{"formula": "Sb₂SSeTe", "sg": "P1", "case": "V_S⁰ (site 1 of 3), 30-atom supercell, elemental reference states", "xc": "HSE06+D3(BJ)", "remark": "doubtful: it includes the strain energy of another functional's geometry", "formation enthalpy [eV]": 1.81}
{"formula": "ZrNbMoN3", "sg": "P-3m1", "case": "neutral H interstitial, 48-atom cell, from the pure elements", "xc": "HSE06", "remark": "doubtful: it includes the strain energy of another functional's geometry", "formation enthalpy [eV]": 0.26}
{"formula": "Pd₅Se₈", "sg": "I4̄m2", "case": "Seᵢ⁰, Pd-rich environment, 26 atoms per supercell", "xc": "OFR2", "remark": "doubtful: it includes the strain energy of another functional's geometry", "formation enthalpy [eV]": 0.83}
{"formula": "Ca3InO", "sg": "Pm-3m", "case": "neutral O vacancy, 35-atom cell, from the pure elements", "xc": "PBEsol", "formation enthalpy [eV]": 6.32}
{"formula": "FeWNb₁₄", "sg": "P4/mmm", "case": "Fe_Nb⁰ (site 1 of 5), 32-atom supercell, elemental reference states", "xc": "r2SCAN", "formation enthalpy [eV]": 0.82}
{"formula": "Pd₅La₂Ge₂", "sg": "P4/mmm", "case": "Pd_Ge⁰, 36-atom supercell, elemental reference states", "xc": "PBEsol", "formation enthalpy [eV]": 0.50}
{"formula": "AlNi₄U", "sg": "F4̄3m", "case": "U_Ni⁰, 24-atom supercell, elemental reference states", "xc": "SevenNet-0 (machine-learned potential)", "formation enthalpy [eV]": 1.10}
{"formula": "RuNb₂Si₂", "sg": "C2/m", "case": "V_Ru⁰, 30-atom supercell, elemental reference states", "xc": "mBEEF", "remark": "doubtful: it includes the strain energy of another functional's geometry", "formation enthalpy [eV]": 3.64}
{"formula": "Ni₈YCa₃", "sg": "Cm", "case": "Y_Ca⁰ (next to 3 Ca, 12 Ni and 1 Y), 36-atom supercell, elemental reference states", "xc": "PBEsol", "formation enthalpy [eV]": -0.79}
{"formula": "Pd₂PtRu₃Si₃", "sg": "Pm", "case": "V_Pt⁰, 36-atom supercell, elemental reference states", "xc": "HSE06", "remark": "doubtful: it includes the strain energy of another functional's geometry", "formation enthalpy [eV]": 2.04}
{"formula": "LuScS2Br2", "case": "neutral Lu vacancy in a sheet, 36-atom cell, from the pure elements", "xc": "r2SCAN", "formation enthalpy [eV]": 10.35}
{"formula": "cubic Hf₃N₄", "sg": "I4̄3d", "case": "V_N⁰, N-rich environment, 28 atoms per supercell", "xc": "optB88-vdW", "remark": "doubtful: it includes the strain energy of another functional's geometry", "formation enthalpy [eV]": 4.04}
{"formula": "Au₂RuZr", "sg": "P4/mmm", "case": "Nᵢ⁰, 32-atom supercell, elemental reference states", "xc": "AM05", "remark": "doubtful: it includes the strain energy of another functional's geometry", "formation enthalpy [eV]": 0.57}
{"formula": "Y3Pt8Cu", "sg": "Cm", "case": "neutral Y-on-Pt antisite (site 1 of 4), 36-atom cell, from the pure elements", "xc": "PBEsol", "formation enthalpy [eV]": 0.13}
{"formula": "SnY₈Sb₃Te₄", "sg": "R3̄m", "case": "V_Y⁰ (next to 3 Sb and 3 Te), 32-atom supercell, elemental reference states", "xc": "r2SCAN", "formation enthalpy [eV]": 1.97}
{"formula": "Ag₂PdF₅", "sg": "P1̄", "case": "V_Pd⁰, 32-atom supercell, elemental reference states", "xc": "PBEsol", "formation enthalpy [eV]": 1.56}
{"formula": "Au₂Ti₃Zr₃", "sg": "Pmm2", "case": "Zr_Au⁰ (site 1 of 2), 32-atom supercell, elemental reference states", "xc": "r²SCAN+SOC", "remark": "doubtful: it includes the strain energy of another functional's geometry", "formation enthalpy [eV]": 2.63}
{"formula": "GaPd₆Ba₂As", "sg": "R3̄m", "case": "V_Pd⁰, 30-atom supercell, elemental reference states", "xc": "PET-OMAD-S (machine-learned potential)", "formation enthalpy [eV]": 0.97}
{"formula": "CdSr₂TeO₆", "sg": "C2/m", "case": "Liᵢ⁰, 30-atom supercell, elemental reference states", "xc": "PBEsol", "formation enthalpy [eV]": 0.27}
{"formula": "AlCu₃Te₄", "sg": "I4̄2m", "case": "V_Cu⁰ (site 1 of 2), 32-atom supercell, elemental reference states", "xc": "HSE06", "remark": "doubtful: it includes the strain energy of another functional's geometry", "formation enthalpy [eV]": 1.36}
{"formula": "Ga₂NiRh₄Y", "sg": "P4/mmm", "case": "V_Ga⁰ (8-fold site), 32-atom supercell, elemental reference states", "xc": "PET-OMat-S (machine-learned potential)", "formation enthalpy [eV]": 3.18}
{"formula": "Al₂Cr₂V₃", "sg": "R3̄m", "case": "v_Cr⁰, 28-atom supercell, elemental reference states", "xc": "r2SCAN", "remark": "doubtful: it includes the strain energy of another functional's geometry", "formation enthalpy [eV]": 1.99}
{"formula": "Ca2AgGa6Sn", "sg": "P-4m2", "case": "neutral Ca vacancy, 30-atom cell, from the pure elements", "xc": "r2SCAN", "formation enthalpy [eV]": 2.41}
{"formula": "Ca5Ge3H", "sg": "I4/mcm", "case": "neutral Ge vacancy (9-fold site), 36-atom cell, from the pure elements", "xc": "HSE06", "remark": "doubtful: it includes the strain energy of another functional's geometry", "formation enthalpy [eV]": 0.95}